- Pb4CdSeSTe3 (#8): PET-OMat-S (machine-learned potential) formation energy -0.42 eV per atom
- Cu<sub>5</sub>Pd<sub>4</sub> (I4/mmm, no. 139): r²SCAN+D3(BJ) formation energy -0.08 eV per atom
- Pd<sub>13</sub>Te<sub>3</sub> (Fd-3m, no. 227): HSE06 hybrid DFT (remark: doubtful: it includes the strain energy of another functional's geometry) formation energy -0.40 eV per atom
- IrLu<sub>6</sub>Te<sub>2</sub> (P-62m, no. 189): optPBE-vdW formation energy -0.79 eV per atom
- Al<sub>2</sub>PtIrMg<sub>4</sub> (P-6m2, no. 187): r²SCAN+SOC (remark: doubtful: it includes the strain energy of another functional's geometry) formation energy -0.65 eV per atom
- Al<sub>3</sub>Fe<sub>2</sub>Si (Fd-3m, no. 227): AM05 (remark: doubtful: it includes the strain energy of another functional's geometry) formation energy -0.48 eV per atom
- MgLa2IrRh2Ga4 (I212121): GGA-PBEsol formation energy -0.65 eV per atom
- AlCu<sub>2</sub>TeSe<sub>2</sub> (Cmc2<sub>1</sub>, no. 36): r2SCAN meta-GGA formation energy -0.45 eV per atom